Calculated properties

Crystal & Symmetry & Case & Functional & Remark & Result \\
\hline
LiCu$_2$AsS$_4$ & I$\bar{4}$2m, tetragonal & - & DFT-PBEsol & - & calculated band gap 0.55 eV \\
ZrMo3S5Te3 & P3m1 & - & rVV10 & - & net magnetization 0.04 Bohr magnetons per atom \\
HfCuSn & F-43m & - & DFT (LDA) & without LO-TO splitting & highest-frequency Γ mode without LO–TO splitting 220 cm^-1 \\
ScCo$_2$Sn & Fm$\bar{3}$m, cubic & +3% (001) biaxial strain & DFT-PBEsol & - & lowest zone-center optical phonon frequency (negative if imaginary) 165.6 cm^-1 \\